Calculated properties

| formula | system | method | remark | core-level Ti 2p3/2 binding energy (from the Fermi level, calibrated to one measured line) [eV] |
|---|---|---|---|---|
| clean TiN(100) | surface Ti atom (bonded to H and 5 N; 0.1 Å below the adsorbate-free surface's top heavy atom) beside intact adsorbed SiH(NMe2)3, adsorbate coverage of 0.86 per nm² | PBEsol ΔSCF on r²SCAN+rVV10 geometries | its lab check passed, but had no case like this; its calibration, in a metal, may not carry over | 454.74 |